Relaxed structures from a DFT study of these cases:
- an O vacancy with 2 N in place of 2 O beside it near the interface of amorphous HfO2 on amorphous In2O3
- an O vacancy near the interface of amorphous HfO2 on amorphous In2O3

They can include metastable forms and reference structures, such as a clean host or a free molecule. Learned potentials proposed many of the starting structures, and made any amorphous part.

A periodic cell (Hf40In52N2O155, charge +5, net moment 1 μB), relaxed in r2SCAN:
249
Lattice="11 0 0 0 11 0 0 0 26.2338" pbc="T T T"
Hf 5.373 5.553 0.105
O 9.498 7.24 0.24
Hf 7.716 8.284 0.185
O 5.851 9.568 0.204
O 10.903 4.606 0.409
O 1.102 0.876 0.525
O 3.755 6.6 0.519
In 9.786 0.267 0.558
O 7.702 0.953 0.677
In 1.68 5.744 0.741
O 2.686 3.742 0.962
O 2.786 9.71 1.164
In 0.74 2.916 1.335
In 5.733 0.427 1.351
In 4.381 8.397 1.42
O 3.785 1.336 1.549
O 8.677 9.497 1.626
O 9.914 1.992 1.822
O 6.571 7.556 1.801
In 7.954 2.885 1.917
O 5.527 4.771 1.92
In 10.66 8.464 1.905
O 1.355 7.307 2.204
In 2.162 0.215 2.467
O 6.109 2.143 2.569
In 4.222 3.162 2.605
O 0.965 4.785 2.847
O 8.219 4.704 3.06
O 0.225 10.253 3.102
O 5.643 10.24 3.202
O 1.331 1.991 3.252
In 6.432 6.025 3.304
In 7.442 9.099 3.28
O 4.266 7.537 3.388
In 10.133 5.45 3.523
O 9.697 7.526 3.588
In 2.402 6.498 3.784
In 10.295 1.405 3.862
O 8.278 1.951 3.957
O 3.487 4.551 4.094
In 6.395 0.959 4.492
O 2.745 10.585 4.484
O 4.385 2.012 4.557
In 1.579 3.627 4.576
O 6.93 7.574 4.638
O 10.403 3.481 4.827
In 4.29 9.079 4.855
O 7.95 10.365 4.891
In 0.873 9.643 5.046
In 8.193 3.706 5.159
O 6.343 4.995 5.199
O 2.298 8.074 5.293
O 1.271 5.615 5.514
O 9.176 5.598 5.634
In 8.89 7.639 5.568
O 10.758 0.496 5.676
In 4.782 3.716 5.727
In 3.31 0.906 6.077
O 6.777 2.439 6.105
O 5.184 10.724 6.159
O 1.94 2.594 6.364
O 10.414 8.867 6.421
In 9.045 10.556 6.614
In 6.064 6.507 6.677
In 10.742 4.838 6.807
O 4.62 8.02 6.756
In 2.628 6.699 6.93
O 4.163 5.229 7.135
O 7.578 8.135 7.161
In 0.442 1.591 7.441
O 4.33 2.363 7.387
O 2.025 10.842 7.538
O 9.893 3.078 7.642
In 6.192 1.534 7.866
In 5.793 9.521 7.853
O 1.488 4.923 8.13
O 7.571 10.922 8.137
O 10.296 0.073 8.336
In 3.024 3.618 8.394
O 6.985 5.65 8.368
O 1.567 7.588 8.446
In 0.536 9.336 8.47
O 9.738 5.84 8.552
In 8.176 7.34 9.027
O 4.907 0.246 9.168
O 1.652 2.081 9.229
In 9.114 3.814 9.42
In 2.829 0.269 9.547
O 6.795 2.631 9.504
O 6.316 8.515 9.536
In 0.579 6.09 9.563
O 9.742 8.745 9.563
In 6.144 4.624 9.876
In 8.87 10.933 9.864
O 4.248 3.807 10.126
O 1.564 9.843 10.355
O 9.567 1.855 10.582
O 10.737 4.427 10.666
In 5.227 1.764 10.851
In 0.618 2.555 10.966
O 3.612 7.144 11.144
O 7.955 4.251 11.156
O 7.987 7.258 11.175
In 5.634 7.82 11.295
O 3.355 1.164 11.432
O 0.631 6.963 11.426
O 5.812 5.743 11.635
In 9.826 8.153 11.637
In 2.141 8.438 11.785
O 9.005 10.129 11.802
O 6.824 0.956 11.861
O 1.989 4.067 11.907
In 3.783 5.16 11.903
In 8.329 2.491 12.258
In 7.813 5.747 12.617
In 0.249 5.168 12.734
O 0.729 1.464 12.807
O 4.607 3.418 12.978
In 2.837 2.338 13.13
O 0.426 9.037 13.146
In 7.281 10.341 13.115
O 5.964 8.718 13.171
O 9.969 3.562 13.315
O 9.634 6.671 13.287
In 10.382 10.821 13.335
O 3.251 8.752 13.574
O 8.761 1.056 13.786
O 7.205 3.248 14.013
O 4.102 5.919 14.142
O 1.559 3.713 14.416
O 6.825 5.798 14.399
O 0.951 6.29 14.435
O 9.054 9.321 14.375
O 3.435 0.864 14.526
Hf 0.069 2.473 14.613
Hf 5.411 4.173 14.697
In 2.191 10.156 14.67
Hf 10.627 7.79 14.789
Hf 4.699 7.915 14.802
O 0.56 0.462 15.201
O 6.816 10.943 15.288
Hf 7.628 1.913 15.386
Hf 2.476 5.441 15.492
O 5.665 2.356 15.815
O 1.111 8.731 15.776
O 3.583 3.791 15.902
O 6.537 8.053 15.898
O 9.556 1.965 16.028
O 4.019 9.61 16.042
Hf 4.659 0.603 16.063
O 9.198 4.956 16.055
Hf 7.634 6.223 16.239
Hf 8.077 9.409 16.15
O 3.392 7.147 16.273
O 9.249 7.641 16.347
O 5.836 5.133 16.52
O 0.653 2.705 16.739
O 9.734 10.228 17.092
O 7.702 2.982 17.349
Hf 9.665 3.583 17.345
Hf 0.096 0.683 17.369
O 1.799 5.101 17.352
Hf 2.334 8.459 17.435
O 3.502 1.146 17.533
Hf 2.552 3.15 17.633
N 6.395 0.377 17.744
O 1.54 10.327 17.863
Hf 6.239 4.069 18.108
O 0.694 7.506 18.117
O 7.882 8.936 18.179
O 7.481 5.725 18.279
N 7.35 0.636 18.366
O 4.404 3.407 18.528
Hf 9.926 8.581 18.662
O 9.905 1.804 18.789
O 10.61 4.455 18.853
O 1.391 1.602 18.952
Hf 6.344 9.634 19.244
Hf 1.141 5.84 19.345
O 3.214 8.996 19.253
Hf 2.825 0.123 19.418
O 5.726 7.822 19.462
O 2.11 3.871 19.594
O 3.112 6.218 19.567
O 9.116 7.202 19.846
O 10.056 10.139 19.816
O 4.878 10.887 19.839
Hf 0.25 2.953 20.14
O 6.067 4.534 20.147
Hf 7.164 6.445 20.209
Hf 8.837 0.754 20.333
Hf 4.021 3.682 20.509
O 7.094 1.894 20.597
O 0.526 7.527 20.636
Hf 3.978 7.538 20.625
O 3.54 1.725 20.823
O 7.195 10.272 20.91
O 9.566 2.487 21.235
O 0.305 4.971 21.18
O 1.799 10.694 21.172
O 8.404 5.19 21.308
Hf 5.545 0.854 21.561
O 5.502 6.658 21.621
Hf 7.374 3.568 21.841
Hf 9.888 6.61 21.818
O 3.169 4.778 21.941
O 7.83 7.683 21.936
Hf 0.985 9.014 21.91
O 1.044 2.503 21.997
O 9.263 0.188 22.23
O 5.29 2.89 22.154
O 2.801 7.985 22.196
O 10.058 8.611 22.622
O 4.183 10.877 22.662
Hf 2.43 1.091 22.816
Hf 8.062 9.609 22.839
Hf 1.276 4.49 23.026
Hf 10.199 1.792 23.231
O 6.467 4.775 23.258
O 0.534 6.489 23.259
O 6.716 0.342 23.366
O 8.199 2.749 23.419
Hf 6.634 6.8 23.427
Hf 4.407 4.415 23.565
O 6.199 8.827 23.634
O 0.757 0.562 23.743
O 2.934 2.845 23.784
O 9.03 6.365 23.856
O 1.222 9.001 23.933
O 10.695 3.68 23.967
O 4.68 6.387 24.18
Hf 2.685 7.3 24.217
O 2.517 5.239 24.457
Hf 5.031 10.316 24.489
Hf 10.464 7.908 24.713
O 3.12 0.453 24.806
O 8.603 9.108 24.753
O 9.311 1.094 24.932
Hf 7.402 1.823 25.045
O 3.574 8.941 25.007
In 9.372 4.809 25.274
O 4.933 3.844 25.447
O 5.474 1.143 25.494
O 6.884 6.63 25.535
Hf 1.81 10.146 25.628
O 1.232 7.317 25.672
In 3.494 2.259 25.841
O 7.852 3.603 26.086
O 10.89 9.542 26.224

A periodic cell (Hf40In52N2O155, charge +6), relaxed in r2SCAN:
249
Lattice="11 0 0 0 11 0 0 0 26.2338" pbc="T T T"
O 10.938 9.487 0.019
Hf 5.332 5.513 0.094
O 5.894 9.545 0.222
O 9.533 7.243 0.34
Hf 7.751 8.267 0.26
O 10.903 4.517 0.358
O 1.103 0.822 0.512
O 3.716 6.625 0.455
In 9.797 0.209 0.555
O 7.718 0.882 0.625
O 2.675 3.702 0.933
In 1.617 5.675 0.905
In 5.739 0.407 1.33
In 0.73 2.849 1.328
O 2.813 9.655 1.263
O 3.776 1.302 1.508
In 4.45 8.372 1.468
O 8.706 9.511 1.673
O 9.911 1.923 1.814
In 7.972 2.856 1.897
O 5.47 4.802 1.935
O 6.585 7.603 1.893
In 10.662 8.462 1.979
O 1.319 7.26 2.321
In 2.193 0.2 2.523
O 6.105 2.138 2.505
In 4.209 3.141 2.578
O 0.893 4.701 2.809
O 8.211 4.691 3.041
O 0.256 10.234 3.142
O 5.648 10.239 3.205
O 1.324 1.962 3.255
In 6.45 6.017 3.318
In 7.458 9.096 3.337
O 4.278 7.535 3.433
In 10.117 5.451 3.542
O 9.637 7.52 3.612
In 10.275 1.369 3.87
O 8.264 1.947 3.919
In 2.438 6.516 3.87
O 3.446 4.545 4.069
In 6.386 0.963 4.471
O 4.376 2.024 4.524
O 2.764 10.583 4.518
In 1.551 3.613 4.567
O 6.918 7.56 4.701
O 10.386 3.453 4.829
In 4.312 9.092 4.895
O 7.964 10.396 4.893
In 8.186 3.693 5.14
In 0.895 9.658 5.106
O 6.335 4.993 5.196
O 2.32 8.084 5.36
O 1.239 5.614 5.499
O 9.168 5.577 5.631
In 8.905 7.618 5.612
O 10.741 0.482 5.689
In 4.757 3.738 5.698
In 3.318 0.927 6.086
O 6.764 2.445 6.061
O 5.198 10.757 6.156
O 1.927 2.6 6.363
O 10.434 8.85 6.447
In 6.056 6.546 6.645
In 9.03 10.517 6.64
In 10.731 4.822 6.814
O 4.637 8.066 6.805
In 2.602 6.706 6.985
O 4.142 5.255 7.107
O 7.623 8.224 7.179
In 0.425 1.586 7.436
O 4.331 2.401 7.363
O 2.017 10.849 7.528
O 9.884 3.072 7.644
In 6.2 1.57 7.831
In 5.808 9.564 7.871
O 1.473 4.946 8.136
O 7.568 10.97 8.14
O 10.284 0.07 8.349
In 3.008 3.63 8.382
O 6.93 5.755 8.371
O 9.704 5.836 8.537
O 1.555 7.595 8.504
In 0.523 9.343 8.496
In 8.179 7.379 9.038
O 4.9 0.298 9.131
O 1.634 2.1 9.217
O 6.832 2.711 9.429
In 9.064 3.803 9.405
In 2.819 0.289 9.532
In 0.527 6.091 9.578
O 6.389 8.65 9.59
O 9.749 8.747 9.597
In 6.132 4.674 9.863
In 8.847 10.935 9.872
O 4.254 3.816 10.107
O 1.545 9.882 10.361
O 9.547 1.865 10.573
O 10.679 4.443 10.68
In 5.235 1.801 10.789
In 0.574 2.573 10.94
O 3.603 7.164 11.079
O 7.926 4.27 11.156
O 7.984 7.259 11.18
In 5.622 7.844 11.26
O 3.37 1.194 11.383
O 0.601 6.976 11.446
O 5.794 5.776 11.631
In 9.804 8.161 11.68
In 2.118 8.443 11.743
O 6.833 0.984 11.781
O 9.014 10.143 11.812
O 1.963 4.101 11.859
In 3.764 5.196 11.879
In 8.329 2.516 12.242
In 7.801 5.759 12.618
O 0.702 1.479 12.796
In 0.221 5.188 12.755
In 2.811 2.389 13.03
O 4.588 3.458 12.969
O 5.953 8.778 13.123
In 7.267 10.385 13.068
O 0.407 9.056 13.224
O 9.965 3.558 13.339
O 9.602 6.699 13.343
In 10.358 10.842 13.362
O 3.201 8.741 13.503
O 8.682 1.038 13.761
O 7.181 3.297 13.966
O 4.079 5.95 14.106
O 3.307 0.913 14.416
O 1.565 3.785 14.392
O 6.803 5.831 14.392
O 0.916 6.338 14.438
O 9.008 9.341 14.397
Hf 0.126 2.492 14.605
Hf 5.388 4.239 14.67
Hf 4.707 7.99 14.727
In 2.163 10.091 14.686
Hf 10.609 7.834 14.852
O 0.543 0.445 15.235
O 6.775 0.043 15.342
Hf 7.638 1.986 15.341
Hf 2.471 5.54 15.463
O 4.177 9.728 15.741
O 5.684 2.43 15.834
O 6.525 8.073 15.839
Hf 4.564 0.707 15.887
O 3.58 3.877 15.907
O 1.127 8.684 15.883
O 9.561 2.059 15.95
O 9.189 5.035 16.083
Hf 7.974 9.485 16.128
Hf 7.605 6.275 16.233
O 3.396 7.253 16.235
O 5.819 5.185 16.512
O 9.189 7.738 16.46
O 0.671 2.72 16.736
O 9.607 10.321 17.096
O 3.369 1.198 17.349
Hf 9.697 3.617 17.317
O 1.779 5.212 17.327
Hf 0.119 0.647 17.38
O 7.734 3.014 17.376
Hf 2.538 3.248 17.584
Hf 2.351 8.328 17.619
N 6.298 0.677 17.833
O 1.469 10.234 17.999
Hf 6.24 4.102 18.074
O 0.499 7.558 18.22
O 7.556 9.088 18.183
N 7.273 0.773 18.333
O 7.434 5.799 18.286
O 4.445 3.288 18.509
O 3.867 9.387 18.533
Hf 9.75 8.597 18.568
O 9.927 1.807 18.741
O 1.445 1.668 18.947
O 10.617 4.475 18.852
Hf 5.877 9.443 19.219
Hf 2.907 0.176 19.277
O 2.869 6.906 19.333
Hf 1.052 5.948 19.386
O 2.203 4.023 19.568
O 9.988 10.13 19.746
O 4.947 0.148 19.799
O 5.552 7.663 19.847
O 9.123 7.219 19.854
Hf 0.29 2.971 20.108
O 6.055 4.52 20.104
Hf 8.84 0.714 20.288
Hf 7.223 6.419 20.261
Hf 4.077 3.545 20.457
O 7.149 1.912 20.618
O 7.039 10.217 20.842
O 3.477 1.709 20.859
O 0.581 7.508 20.864
O 2.058 10.46 20.993
Hf 3.965 6.931 21.053
O 9.664 2.389 21.197
O 0.335 4.958 21.192
O 8.444 5.16 21.343
Hf 5.679 0.783 21.576
O 3.395 5.033 21.703
O 5.708 6.353 21.845
Hf 7.392 3.563 21.898
Hf 9.925 6.638 21.892
O 1.097 2.507 21.956
O 7.895 7.642 21.988
O 5.333 2.894 22.136
Hf 1.06 9.077 22.072
O 9.178 0.128 22.168
O 2.904 7.906 22.371
Hf 2.503 1.038 22.679
O 10.106 8.605 22.737
O 4.259 10.863 22.667
Hf 8.062 9.545 22.84
Hf 1.244 4.423 23.03
Hf 10.24 1.654 23.133
O 0.737 0.211 23.164
O 6.782 0.255 23.398
O 8.275 2.621 23.363
O 0.412 6.334 23.395
Hf 4.497 4.39 23.533
O 6.604 4.638 23.477
O 2.99 2.843 23.624
Hf 6.795 6.712 23.567
O 6.21 8.741 23.65
O 8.976 6.306 23.934
O 10.745 3.529 23.961
O 1.304 8.862 24.086
O 2.619 5.197 24.283
O 4.783 6.329 24.268
Hf 2.774 7.241 24.45
Hf 5.075 10.246 24.478
O 2.981 0.455 24.73
Hf 10.487 7.836 24.805
O 8.58 9.021 24.778
O 9.4 0.987 24.879
Hf 7.452 1.717 25.011
O 3.639 8.953 25.122
In 9.391 4.667 25.223
O 5.464 1.096 25.443
O 4.896 3.802 25.427
O 6.913 6.578 25.682
Hf 1.874 10.088 25.748
In 3.491 2.218 25.783
O 1.238 7.172 25.772
O 7.877 3.492 26.052

A periodic cell (Hf40In52N2O155, charge +4), relaxed in r2SCAN:
249
Lattice="11 0 0 0 11 0 0 0 26.2338" pbc="T T T"
Hf 5.383 5.553 0.096
O 9.499 7.257 0.233
Hf 7.716 8.3 0.163
O 5.848 9.578 0.213
O 10.905 4.61 0.388
In 9.785 0.283 0.541
O 1.097 0.878 0.537
O 3.767 6.59 0.537
O 7.697 0.967 0.671
In 1.685 5.745 0.693
O 2.68 3.743 0.968
O 2.779 9.7 1.176
In 0.731 2.928 1.348
In 5.73 0.436 1.353
In 4.387 8.398 1.407
O 3.778 1.337 1.558
O 8.674 9.511 1.617
O 9.908 1.998 1.825
O 6.583 7.566 1.802
In 7.948 2.89 1.907
O 5.535 4.772 1.916
In 10.65 8.465 1.89
O 1.322 7.271 2.195
In 2.153 0.215 2.467
O 6.104 2.15 2.573
In 4.219 3.168 2.601
O 0.943 4.755 2.846
O 8.222 4.707 3.06
O 0.223 10.243 3.105
O 5.647 10.246 3.209
O 1.319 1.982 3.265
In 6.435 6.033 3.296
In 7.448 9.101 3.274
O 4.262 7.541 3.379
In 10.134 5.462 3.528
O 9.677 7.535 3.581
In 2.4 6.492 3.764
In 10.284 1.398 3.867
O 8.271 1.948 3.952
O 3.474 4.554 4.09
In 6.393 0.959 4.495
O 2.743 10.584 4.49
O 4.378 2.018 4.556
In 1.566 3.622 4.581
O 6.918 7.579 4.641
O 10.389 3.472 4.847
In 4.291 9.081 4.848
O 7.96 10.361 4.892
In 0.87 9.64 5.046
In 8.184 3.71 5.146
O 6.335 5 5.191
O 2.295 8.065 5.277
O 1.244 5.615 5.501
O 9.168 5.604 5.631
In 8.884 7.647 5.566
O 10.758 0.492 5.682
In 4.776 3.721 5.723
In 3.309 0.908 6.08
O 6.773 2.445 6.101
O 5.187 10.734 6.159
O 1.938 2.591 6.367
O 10.416 8.863 6.421
In 9.046 10.55 6.625
In 6.053 6.521 6.664
In 10.723 4.824 6.81
O 4.615 8.037 6.752
In 2.607 6.691 6.915
O 4.152 5.238 7.121
O 7.582 8.154 7.16
O 4.33 2.373 7.384
In 0.447 1.583 7.453
O 2.03 10.847 7.548
O 9.899 3.061 7.657
In 6.192 1.548 7.872
In 5.795 9.532 7.854
O 1.486 4.92 8.117
O 7.571 10.934 8.14
O 10.293 0.069 8.349
In 3.025 3.619 8.402
O 6.954 5.683 8.362
O 1.552 7.58 8.431
In 0.54 9.339 8.484
O 9.722 5.816 8.558
In 8.176 7.341 9.024
O 4.915 0.267 9.176
O 1.661 2.081 9.241
In 9.123 3.771 9.448
O 6.828 2.649 9.491
O 6.318 8.532 9.539
In 2.842 0.275 9.566
In 0.57 6.08 9.555
O 9.748 8.735 9.56
In 6.161 4.63 9.878
In 8.858 10.945 9.881
O 4.268 3.797 10.122
O 1.586 9.834 10.352
O 9.582 1.849 10.606
O 10.759 4.409 10.662
In 5.236 1.787 10.881
In 0.645 2.542 10.998
O 3.608 7.134 11.144
O 7.959 4.238 11.177
O 7.989 7.256 11.166
In 5.626 7.82 11.288
O 0.638 6.95 11.413
O 3.365 1.165 11.456
O 5.817 5.745 11.629
In 9.834 8.149 11.635
O 6.854 0.941 11.829
In 2.139 8.428 11.798
O 9.009 10.122 11.803
O 2.01 4.054 11.923
In 3.794 5.151 11.921
In 8.338 2.483 12.3
In 7.818 5.754 12.614
In 0.264 5.16 12.731
O 0.749 1.443 12.825
O 4.637 3.4 12.965
O 0.408 9.013 13.116
In 7.286 10.327 13.114
In 2.868 2.313 13.192
O 5.961 8.701 13.161
O 9.987 3.555 13.306
O 9.645 6.656 13.271
In 10.387 10.801 13.359
O 3.246 8.759 13.574
O 8.782 1.045 13.811
O 7.216 3.184 14.056
O 4.107 5.906 14.138
O 1.561 3.694 14.419
O 6.849 5.744 14.399
O 0.962 6.279 14.429
O 9.056 9.301 14.375
O 3.503 0.858 14.592
Hf 0.061 2.461 14.622
Hf 5.428 4.137 14.711
In 2.236 10.186 14.701
Hf 10.632 7.782 14.778
Hf 4.688 7.904 14.803
O 0.568 0.458 15.207
O 6.818 10.89 15.232
Hf 7.609 1.852 15.454
Hf 2.481 5.424 15.495
O 1.113 8.739 15.749
O 5.64 2.35 15.808
O 3.58 3.779 15.902
O 6.529 8.018 15.871
O 9.559 1.948 16.048
O 9.218 4.946 16.045
O 3.993 9.58 16.058
Hf 4.749 0.552 16.171
Hf 7.645 6.2 16.238
Hf 8.065 9.378 16.161
O 3.386 7.129 16.27
O 9.252 7.615 16.314
O 5.84 5.119 16.526
O 0.656 2.704 16.736
O 9.727 10.212 17.082
O 7.702 2.984 17.345
Hf 9.664 3.581 17.348
Hf 0.079 0.682 17.371
O 1.811 5.091 17.359
Hf 2.329 8.466 17.413
O 3.547 1.136 17.594
Hf 2.554 3.138 17.643
N 6.479 0.352 17.669
O 1.536 10.338 17.84
Hf 6.245 4.06 18.122
O 0.695 7.498 18.1
O 7.899 8.82 18.161
O 7.505 5.704 18.278
N 7.418 0.546 18.431
O 4.397 3.429 18.532
Hf 9.922 8.577 18.655
O 9.921 1.82 18.787
O 10.614 4.464 18.849
O 1.392 1.608 18.945
O 3.171 8.994 19.241
Hf 6.371 9.721 19.171
Hf 1.152 5.845 19.343
Hf 2.82 0.124 19.414
O 5.739 7.857 19.445
O 2.103 3.872 19.602
O 3.127 6.212 19.59
O 10.026 10.147 19.795
O 9.139 7.189 19.857
O 4.843 10.845 19.879
Hf 0.236 2.957 20.136
O 6.058 4.563 20.149
Hf 7.16 6.495 20.18
Hf 8.78 0.766 20.281
Hf 4.016 3.701 20.512
O 7.054 1.93 20.583
O 0.537 7.534 20.625
Hf 4.004 7.574 20.593
O 3.541 1.738 20.82
O 7.154 10.315 20.947
O 9.532 2.512 21.213
O 0.297 4.982 21.183
O 1.788 10.709 21.178
O 8.378 5.223 21.323
Hf 5.539 0.848 21.55
O 5.507 6.68 21.62
Hf 7.358 3.591 21.831
Hf 9.886 6.618 21.807
O 7.83 7.716 21.927
Hf 0.994 9.017 21.897
O 1.027 2.509 21.995
O 3.155 4.781 21.958
O 9.252 0.208 22.206
O 5.276 2.911 22.163
O 2.819 8.006 22.181
O 10.065 8.623 22.612
O 4.175 10.9 22.68
Hf 2.414 1.1 22.818
Hf 8.058 9.635 22.815
Hf 1.268 4.498 23.027
Hf 10.178 1.8 23.202
O 6.46 4.787 23.276
O 0.548 6.51 23.255
O 6.711 0.358 23.394
O 8.183 2.764 23.414
Hf 6.631 6.816 23.405
Hf 4.403 4.416 23.567
O 0.741 0.584 23.745
O 6.199 8.838 23.651
O 2.916 2.852 23.794
O 9.038 6.384 23.854
O 1.228 9.021 23.92
O 10.677 3.694 23.95
O 4.672 6.393 24.176
Hf 2.687 7.31 24.189
O 2.499 5.251 24.478
Hf 5.027 10.328 24.488
Hf 10.464 7.925 24.697
O 8.61 9.126 24.744
O 3.104 0.452 24.818
O 9.301 1.111 24.922
Hf 7.39 1.826 25.029
O 3.575 8.939 25.013
In 9.363 4.812 25.258
O 5.459 1.152 25.506
O 4.92 3.846 25.452
O 6.881 6.646 25.528
Hf 1.811 10.133 25.632
O 1.243 7.356 25.666
In 3.479 2.259 25.844
O 7.839 3.619 26.083
O 10.885 9.554 26.22

A periodic cell (Hf40In52N2O155, charge +5, net moment 1 μB), relaxed in r2SCAN:
249
Lattice="11 0 0 0 11 0 0 0 26.2338" pbc="T T T"
O 10.929 9.499 0.013
Hf 5.333 5.52 0.077
Hf 7.748 8.28 0.243
O 5.885 9.556 0.23
O 10.898 4.526 0.345
O 9.528 7.256 0.334
In 9.789 0.226 0.537
O 1.087 0.825 0.528
O 3.717 6.619 0.464
O 7.709 0.899 0.623
O 2.665 3.71 0.929
In 1.612 5.687 0.88
In 5.73 0.419 1.332
In 0.72 2.861 1.329
O 2.807 9.662 1.262
O 3.766 1.315 1.513
In 4.442 8.374 1.452
O 8.7 9.524 1.667
O 9.901 1.935 1.817
In 7.963 2.865 1.89
O 5.474 4.807 1.923
O 6.588 7.613 1.89
In 10.652 8.472 1.968
O 1.303 7.26 2.312
In 2.181 0.208 2.519
O 6.099 2.148 2.511
In 4.206 3.153 2.573
O 0.887 4.704 2.803
O 8.21 4.698 3.041
O 0.249 10.237 3.147
O 5.647 10.253 3.214
O 1.312 1.967 3.259
In 6.448 6.026 3.308
In 7.456 9.105 3.331
O 4.272 7.545 3.424
In 10.117 5.461 3.541
O 9.63 7.529 3.608
In 10.266 1.37 3.872
O 8.256 1.952 3.921
In 2.432 6.521 3.856
O 3.44 4.552 4.064
In 6.384 0.969 4.479
O 4.372 2.032 4.526
O 2.759 10.591 4.519
In 1.544 3.618 4.566
O 6.911 7.567 4.699
O 10.378 3.461 4.83
In 4.311 9.101 4.888
O 7.968 10.397 4.896
In 8.179 3.702 5.137
In 0.891 9.664 5.108
O 6.329 5 5.189
O 2.316 8.087 5.35
O 1.226 5.62 5.489
O 9.161 5.586 5.631
In 8.901 7.629 5.608
O 10.736 0.489 5.696
In 4.753 3.744 5.698
In 3.316 0.934 6.089
O 6.763 2.453 6.07
O 5.195 10.765 6.159
O 1.924 2.603 6.361
O 10.433 8.855 6.448
In 6.051 6.555 6.641
In 9.027 10.519 6.652
In 10.722 4.823 6.814
O 4.635 8.078 6.798
In 2.594 6.707 6.973
O 4.139 5.265 7.098
O 7.627 8.237 7.18
In 0.429 1.586 7.448
O 4.33 2.41 7.364
O 2.02 10.857 7.536
O 9.889 3.07 7.648
In 6.199 1.585 7.849
In 5.806 9.574 7.876
O 1.478 4.949 8.124
O 7.566 10.978 8.15
O 10.281 0.073 8.36
In 3.013 3.636 8.394
O 6.92 5.768 8.366
O 9.702 5.83 8.54
O 1.546 7.596 8.489
In 0.526 9.351 8.509
In 8.18 7.382 9.038
O 4.908 0.314 9.146
O 1.643 2.104 9.226
O 6.855 2.72 9.437
In 9.083 3.782 9.425
In 2.831 0.297 9.549
In 0.53 6.09 9.571
O 6.377 8.64 9.585
O 9.752 8.748 9.599
In 6.153 4.68 9.872
In 8.841 10.945 9.895
O 4.271 3.817 10.105
O 1.567 9.874 10.36
O 9.568 1.864 10.587
O 10.71 4.432 10.669
In 5.242 1.819 10.835
In 0.606 2.566 10.973
O 3.603 7.151 11.079
O 7.943 4.271 11.171
O 7.989 7.254 11.175
In 5.619 7.842 11.266
O 3.372 1.2 11.404
O 0.608 6.969 11.436
O 5.803 5.774 11.634
In 9.81 8.157 11.685
O 6.859 0.971 11.773
In 2.123 8.435 11.757
O 9.013 10.133 11.825
O 1.983 4.087 11.883
In 3.776 5.185 11.896
In 8.344 2.516 12.264
In 7.806 5.766 12.631
O 0.729 1.458 12.812
In 0.236 5.188 12.752
O 4.622 3.433 12.954
In 2.841 2.364 13.096
O 5.965 8.754 13.128
In 7.276 10.378 13.098
O 0.406 9.036 13.203
O 9.993 3.559 13.323
O 9.613 6.695 13.336
In 10.37 10.823 13.385
O 3.215 8.735 13.504
O 8.729 1.054 13.765
O 7.21 3.279 13.995
O 4.083 5.927 14.1
O 1.577 3.756 14.404
O 6.807 5.82 14.403
O 0.926 6.323 14.435
O 9.025 9.339 14.433
O 3.382 0.894 14.474
Hf 0.12 2.477 14.609
Hf 5.404 4.212 14.681
Hf 4.718 7.965 14.736
In 2.21 10.105 14.701
Hf 10.624 7.83 14.859
O 0.565 0.436 15.24
O 6.803 10.993 15.25
Hf 7.63 1.944 15.371
Hf 2.476 5.521 15.469
O 5.666 2.407 15.795
O 4.167 9.678 15.77
O 3.586 3.868 15.913
O 6.527 8.057 15.856
O 1.151 8.686 15.865
Hf 4.641 0.647 15.985
O 9.569 2.029 15.961
O 9.201 5.014 16.063
Hf 7.623 6.255 16.248
O 3.406 7.22 16.24
Hf 7.98 9.459 16.178
O 9.208 7.71 16.435
O 5.838 5.152 16.526
O 0.67 2.713 16.732
O 9.623 10.297 17.119
O 7.726 2.987 17.339
Hf 9.684 3.6 17.309
O 1.774 5.19 17.325
Hf 0.123 0.642 17.377
O 3.396 1.189 17.392
Hf 2.536 3.236 17.59
Hf 2.373 8.329 17.614
N 6.327 0.357 17.711
O 1.463 10.228 18.006
Hf 6.254 4.062 18.086
O 0.517 7.547 18.195
O 7.65 8.899 18.228
O 7.482 5.739 18.286
N 7.265 0.59 18.365
O 4.434 3.308 18.514
Hf 9.765 8.593 18.598
O 3.849 9.388 18.569
O 9.921 1.795 18.731
O 10.609 4.466 18.841
O 1.433 1.666 18.941
Hf 5.933 9.524 19.175
Hf 2.908 0.174 19.285
O 2.87 6.89 19.307
Hf 1.044 5.945 19.371
O 2.186 4.019 19.574
O 4.923 0.143 19.845
O 5.572 7.699 19.794
O 9.966 10.119 19.785
O 9.179 7.165 19.87
Hf 0.266 2.966 20.097
O 6.054 4.533 20.107
Hf 8.775 0.719 20.225
Hf 7.224 6.456 20.224
Hf 4.065 3.563 20.458
O 7.106 1.929 20.615
O 0.59 7.524 20.849
O 3.452 1.731 20.868
O 7.019 10.213 20.895
Hf 3.986 6.981 21.006
O 2.035 10.492 21.013
O 9.611 2.416 21.164
O 0.319 4.969 21.188
O 8.418 5.188 21.357
Hf 5.662 0.794 21.585
O 3.407 5.072 21.689
O 5.714 6.396 21.816
Hf 7.373 3.582 21.877
Hf 9.918 6.646 21.876
O 1.054 2.51 21.954
O 7.898 7.668 21.971
O 9.145 0.161 22.141
O 5.311 2.913 22.145
Hf 1.047 9.088 22.055
O 2.908 7.931 22.345
Hf 2.474 1.05 22.678
O 10.099 8.622 22.729
O 4.24 10.887 22.692
Hf 8.058 9.571 22.817
Hf 1.228 4.433 23.021
Hf 10.207 1.671 23.095
O 0.706 0.236 23.18
O 6.771 0.27 23.423
O 8.248 2.647 23.362
O 0.423 6.361 23.386
Hf 4.478 4.41 23.52
O 6.582 4.663 23.466
Hf 6.791 6.73 23.54
O 2.958 2.865 23.613
O 6.208 8.755 23.658
O 10.718 3.555 23.942
O 8.976 6.325 23.929
O 1.299 8.882 24.07
O 2.604 5.211 24.281
O 4.771 6.349 24.255
Hf 2.76 7.256 24.407
Hf 5.071 10.254 24.478
O 2.953 0.474 24.741
Hf 10.48 7.851 24.789
O 8.581 9.04 24.775
O 9.384 1.013 24.869
Hf 7.437 1.73 25
O 3.63 8.956 25.12
In 9.376 4.677 25.212
O 4.882 3.812 25.416
O 5.446 1.107 25.454
O 6.906 6.596 25.668
Hf 1.866 10.091 25.742
In 3.482 2.231 25.778
O 1.241 7.2 25.762
O 7.859 3.513 26.053
